rhombohedral SnPb₃Se₃Te (space group R3m, no. 160) by DFT-LDA -> E_f -0.32 eV/atom
orthorhombic Fr₄Au₄Se₃S (space group Imm2, no. 44) by DFT (PBEsol) -> E_f -0.68 eV/atom
trigonal PtNiCuAl₃ (space group P3m1, no. 156) by HSE06 hybrid DFT -> E_f -0.73 eV/atom
Ba4PbTe5 (space group I4/mmm) by rev-vdW-DF2 -> E_f -1.55 eV/atom
hexagonal ZrPtGe (space group P6̄2m, no. 189) by DFT-LDA (remark: doubtful: it includes the strain energy of another functional's geometry) -> E_f -1.01 eV/atom
monoclinic MgZnGe₂As₄ (space group Pc, no. 7) by PBEsol+D3(BJ) -> E_f -0.09 eV/atom
orthorhombic CuPS (space group Pnma, no. 62) by r2SCAN meta-GGA -> E_f -0.31 eV/atom
rhombohedral Te₂As₂Se (space group R3̄m, no. 166) by rev-vdW-DF2 -> E_f -0.07 eV/atom
trigonal HfMoSe₂Te₂ (space group P3m1, no. 156) by vdW-DF3-opt2 -> E_f -0.63 eV/atom
tetragonal Ti₂W₂C₃ (space group I4/mmm, no. 139) by PET-OMat-S (machine-learned potential) -> E_f -0.42 eV/atom
cubic ScZrAl₄ (space group F4̄3m, no. 216) by HSE06 hybrid DFT -> E_f -0.57 eV/atom
Ir2CuNi (space group I-4m2) by PET-OMat-S (machine-learned potential) -> E_f 0.06 eV/atom
Zn2N (space group Pnnm) by BLYP (remark: doubtful: it includes the strain energy of another functional's geometry) -> E_f 0.42 eV/atom
monoclinic Ga₃Al₃As₄Sb₂ (space group Cm, no. 8) by WC (remark: doubtful: it includes the strain energy of another functional's geometry) -> E_f -0.26 eV/atom
rhombohedral LiZnH₃ (space group R3̄c, no. 167) by HSE06 hybrid DFT -> E_f -0.09 eV/atom
monoclinic Na₂HgGeSSe₃ (space group Cm, no. 8) by TM (remark: doubtful: it includes the strain energy of another functional's geometry) -> E_f -0.62 eV/atom
hexagonal HfMoS₂Te₂ (space group P6̄m2, no. 187) by rVV10 -> E_f -0.83 eV/atom
orthorhombic In₄AlP₄Sb (space group Imm2, no. 44) by DFT-LDA -> E_f -0.23 eV/atom
SnPt3Te8 (space group C2/m) by rVV10 -> E_f -0.28 eV/atom
tetragonal ordered SrS₀.₈Te₀.₂ (space group I4/m, no. 87) by BEEF-vdW -> E_f -2.15 eV/atom
tetragonal TiTaV₂Ge₂ (space group P4mm, no. 99) by DFT (PBEsol) -> E_f -0.54 eV/atom
TaGeSi (space group Fdd2) by PET-OMAD-S (machine-learned potential) -> E_f -0.42 eV/atom
YZr2Rh (space group P4mm) by SCAN -> E_f -0.43 eV/atom
CeAgGe (space group P63mc) by HSE06 hybrid DFT -> E_f -0.96 eV/atom